DFT results

HSE06 hybrid DFT predicts that the neutral Ca self-interstitial in Ca₅Si₂Bi (Fmmm, #69) (32-atom cell) (remark: doubtful: the average over energy may be far from the value at the Fermi level itself, and can even change the other way) has a density of states within about 0.4 eV of the Fermi energy of 0.278 states/eV per atom.

DFT (PBEsol) gives a neutral Al vacancy (site 5 of 9) in Pt₄NiCuAl₉ (P1, #1) (45-atom cell) a density of states within about 0.4 eV of the Fermi energy of 0.476 states/eV per atom.

r2SCAN meta-GGA gives neutral antisite N on the As sublattice (site 2 of 2) in GaAl₂N₂As (P3m1, #156) (48-atom cell) a density of states within about 0.4 eV of the Fermi energy of 0.070 states/eV per atom.

DFT (PBEsol) predicts that neutral antisite Au on the Ca sublattice in CaAuAl (Pnma, #62) (24-atom cell) has a density of states within about 0.4 eV of the Fermi energy of 0.431 states/eV per atom.